First-principles data

r2SCAN meta-GGA run on S-decorated (213̄1) twin boundary in hcp Ru, most stable site, solute coverage of 1 atom per 0.93 nm² finished: shortest S-Ru distance from the solute = 2.20 Å, Bader charge of the S solute = -0.56 e, Voronoi volume of the S solute = 11.7 Å³